Computed values

formula  symmetry  system  functional  result  measured
Co2Se3  P21/m  -  DFT-r2SCAN  mean Co-site bond distance (CN = 6) 2.395 Å  -
Ta2Co2AlP  I-42d  -  DFT-HSE06  calculated band gap 1.2 eV  -
BaLi2Ga  R-3m  fixed BaCu2Ga cell  vdW-DF-C09  calculated band gap 0.0 eV  -
N  C2221  0.5 GPa  HSE06+D3  photon energy at which the absorption coefficient reaches 10 μm⁻¹ 10.20 eV; spectral reflectance at 589 nm 2.468 %; n at 589 nm 1.373; optical constant k at λ = 589 nm 0.000; n at 193 nm 1.454; optical constant k at λ = 193 nm 0.000  N2 (solid) at ambient pressure: refractive index 1.22 (4 K)
CoNi  Pmma  5 GPa  DFT-PBEsol  near-Fermi-level density of states (DOS, window half-width ≈ 0.2 eV) 1.034 states/eV per atom; ⟨vF⟩ 2.645 10⁵ m/s; spin polarization near the Fermi level -71.84 %; largest atomic spin magnetic moment 1.675 Bohr magnetons; mL (most magnetic element) 0.068 Bohr magnetons  CoNi (Fm-3m) at ambient pressure: ordered moment 1.8 μB (for Co, neutron diffraction)
Ti3GaN2  P63/mmc  -  DFT-r2SCAN  lattice constant a 2.998 Å; lattice parameter c 18.11 Å; calculated density 5.683 g/cc; mean nearest-neighbor separation 2.193 Å; smallest first-neighbour distance of gallium 2.768 Å; maximum distance from Ga to its first-shell neighbors 2.998 Å  -
CdS  R3m  at 3 GPa  r2SCANh  calculated band gap 2.3 eV  CdS (hexagonal (greenockite)) at ambient pressure: band gap 2.42 eV (direct)
VCoSb  F-43m  up-up-down-down spin configuration  rVV10  net magnetic moment μ 0.0 μ_B/atom  VCoSb (C1b, F-43m): saturation moment per atom 0.06 μB (annealed at 850 C, weak itinerant ferromagnet, static magnetization)